crystal; space group; system; measured; theory; formation energy [eV/atom]
Sr2Bi3RuO12; C2; -; -; DFT-r2SCAN; -1.53
InSn2As; R3m; -; -; r²SCAN+rVV10; -0.12
Hf2PNS; P-3m1; -; -; r²SCAN+rVV10; -1.69
Sn2(PO4)F; P21/c; -; -; r²SCAN+rVV10; -2.09
Ag2CdSiTe2Se2; C2; -; -; r²SCAN+rVV10; -0.29
LuAl3O6; P21/c; ISPIN = 1; -; DFT-r2SCAN; -3.44
CaMgFeTe3; P21/m; -; -; DFT-r2SCAN; -0.98
K4CdSF4; I4/mmm; -; -; DFT-r2SCAN; -2.44
BiGeS4; P1; ISPIN = 1; -; r²SCAN+rVV10; -0.24
Mo2SiO5; P-1; -; -; DFT-r2SCAN; -2.21
InAlSn3N4; Pc; -; -; r²SCAN+rVV10; -0.33
Be4O2(CON2); Amm2; -; -; DFT-r2SCAN; -1.92
RuTcO4; P21; -; -; DFT-r2SCAN; -1.42
SrAgNbO4; Cccm; -; -; DFT-HSE06; -2.36
Y3AlN4; Pmc21; -; -; DFT-r2SCAN; -1.82
Mo4O3(PO4)2; P-1; -; -; r²SCAN+U; -2.15
Cu6Ni2Al3GeS12; I-4; -; -; DFT-r2SCAN; -0.69
MgZnBeS3; Cc; -; -; r²SCAN+rVV10; -1.26
Sr12Pb4Po3Te13; R3m; ISPIN = 1; -; r²SCAN+rVV10; -1.59
NaReSiO6; P-1; -; -; DFT-r2SCAN; -2.28
GdAsO3; Cm; -; -; DFT-r2SCAN; -2.48
CrAuAl2; P-1; -; -; DFT-r2SCAN; -0.21
MgAg4Bi2; C2/m; ISPIN = 1; -; r²SCAN+rVV10; -0.03
FeRu3; Pm-3m; -; -; DFT-r2SCAN; 0.18
CaHgGe; Pnma; -; -; r²SCAN+rVV10; -0.54
LaHfSbO6; P312; -; -; r²SCAN+rVV10; -3.00
ScS2; P21/c; -; -; r²SCAN+rVV10; -1.71
La20Mn8AgC12Sb7; Fm-3m; -; -; DFT-PBEsol; -0.61
Li3Fe4As4; P4mm; -; -; DFT-r2SCAN; -0.40
BiMoO4; Pnna; -; -; r²SCAN+rVV10; -1.83
silicon dioxide (SiO2); C2/m; ISPIN = 1; SiO2 (alpha, P3121): formation enthalpy = -910.94 kJ/mol (298 K); r²SCAN+rVV10; -3.02
K3SrF5; P21/m; -; -; DFT-r2SCAN; -3.33